Calculated properties

formula  space group  case  theory  remark  top optical phonon [cm-1]
rhombohedral SnB₂TiS₆  R-3  (0001) plane strained biaxially by +0.5%  PET-OMat-S (machine-learned potential)  without LO-TO splitting  795